[a mean-field microkinetic model on rev-vdW-DF2 (worse than guessing on published processes)] ABC-type thermal ALD of Ir on Ir(111) (A = Ir(acac)3, B = O2, C = CH3OH), doses: 10 Pa for 2 s then 100 Pa for 10 s then 100 Pa for 10 s, with 5 s purges, acac: acetylacetonate (remark: this model missed its lab check; the model has no sink for the precursor's carbon, so any that stays limits growth; no growth of Ir; that may be false, as this functional puts deposition too far uphill): net Ir gain per ALD cycle at a substrate temperature of 200 °C = 0.0098 atoms/nm², net Ir gain per ALD cycle at a substrate temperature of 300 °C = -0.015 atoms/nm²